Calculated properties

* amorphous InGaZnO4 of low density (4.75 g/cm³), O atom (neighbours In at 2.01 Å (which has 5 O), In at 2.09 Å (6 O), In at 2.11 Å (6 O)), defect-free, quenched sample 6, 1 eV broadening, energy scale calibrated to ZnO's measured peak: LAK with a full core hole on r2SCAN geometries (remark: such values missed their lab check; a learned potential made the glass) onset of the O K-edge absorption (where the cross-section reaches 0.25 Mb) 531.49 eV, centroid of the O K-edge absorption (over 528 to 548 eV) 538.12 eV, peak energy of the O K-edge absorption (1st of 2 peaks) 533.6 eV, peak energy of the O K-edge absorption (2nd of 2 peaks) 537.8 eV
* amorphous In-Zn-O with In:Zn = 1:3, O atom (neighbours Zn at 1.94 Å (which has 4 O), Zn at 2.00 Å (3 O), Zn at 2.00 Å (4 O), Zn at 2.13 Å (4 O); 2.59 Å from the defect) at an O vacancy (charge 0; the missing O was bonded to 4 Zn; nearest metals Zn at 1.6 Å, Zn at 1.8 Å, Zn at 1.9 Å, Zn at 2.1 Å and Zn at 3.5 Å), 1 eV line broadening, absolute energy scale set by the measured peak of ZnO: LAK with a full core hole on r2SCAN geometries (remark: such values missed their lab check; a learned potential made the glass) onset of the O K-edge absorption (where the cross-section reaches 0.25 Mb) 531.52 eV, centroid of the O K-edge absorption (over 528 to 548 eV) 538.42 eV, peak energy of the O K-edge absorption (1st of 3 peaks) 534.7 eV, peak energy of the O K-edge absorption (2nd of 3 peaks) 542.5 eV, peak energy of the O K-edge absorption (3rd of 3 peaks) 547.3 eV
* amorphous Ga-Zn oxide (Ga:Zn = 1:2), O atom (neighbours Ga at 1.87 Å (which has 4 O), Ga at 1.95 Å (4 O), Zn at 2.07 Å (4 O), Zn at 2.16 Å (4 O); 2.89 Å from the defect) at an O vacancy (charge +2; the missing O was bonded to 3 Zn; nearest metals Zn at 2.1 Å, Zn at 2.7 Å, Zn at 2.7 Å, Ga at 3.2 Å and Zn at 3.3 Å), 1 eV broadening, energy scale calibrated to ZnO's measured peak: LAK with a full core hole on r2SCAN geometries (remark: such values missed their lab check; a learned potential made the glass; includes a lasting rearrangement of the glass) onset of the O K-edge absorption (where the cross-section reaches 0.25 Mb) 532.49 eV, centroid of the O K-edge absorption (over 528 to 548 eV) 538.71 eV, peak energy of the O K-edge absorption (1st of 3 peaks) 534.7 eV, peak energy of the O K-edge absorption (2nd of 3 peaks) 539.2 eV, peak energy of the O K-edge absorption (3rd of 3 peaks) 546.6 eV
* amorphous In-Ga-O with In:Ga = 1:2, O atom (neighbours Ga at 1.85 Å (which has 4 O), Ga at 1.89 Å (4 O), Ga at 1.96 Å (5 O)), undefected host, quenched structure no. 2, broadening width 1 eV, energies corrected to reproduce the experimental peak in ZnO: r2SCAN with a full core hole (remark: such values missed their lab check; a learned potential made the glass) onset of the O K-edge absorption (where the cross-section reaches 0.25 Mb) 532.76 eV, centroid of the O K-edge absorption (over 528 to 548 eV) 538.88 eV, peak energy of the O K-edge absorption (1st of 4 peaks) 534.4 eV, peak energy of the O K-edge absorption (2nd of 4 peaks) 536.9 eV, peak energy of the O K-edge absorption (3rd of 4 peaks) 538.6 eV, peak energy of the O K-edge absorption (4th of 4 peaks) 540.8 eV